DFT results

[SCAN+rVV10] AlY8 (space group I4/mmm), (1 1 0) face, 14.8 Å thick film: work function = 3.16 eV
[r2SCAN+rVV10] SrCa3Hf4O12 (space group Pm), In substituting for Ca (site 2 of 3), 1 in 6: net spin moment of the cell = 1 μB, largest spin moment on one atom = 0.229 μB
[HSE06] InBaLiCl6 (space group P312), neutral H interstitial (H_i), calculated in a cell of 27 atoms: computed widest gap near the Fermi level = 3.079 eV, computed gap between filled and empty levels = 1.202 eV, net spin moment of the cell = 1 μB, largest spin moment on one atom = 0.361 μB
[EV93] Zn5HgTe6 (space group R3): computed widest gap near the Fermi level = 1.425 eV, computed gap between filled and empty levels = 1.425 eV
[PET-OMat-S (machine-learned potential)] CrTa3 (space group P4/mmm): volume = 16.6 Å³/atom
[PBEsol] CdAgCuGeTe4 (space group C2): volume = 29.6 Å³/atom
[HSE06] Al2In3N4As (space group R3m), (11-20) face, 5.3 Å thick film: electron affinity = 4.32 eV
[PET-OMat-S (machine-learned potential)] Al2Nb3C (space group P4132), Re incorporated on the Nb sublattice (ReNb), 1 in every 12 substituted: substitution energy = 0.96 eV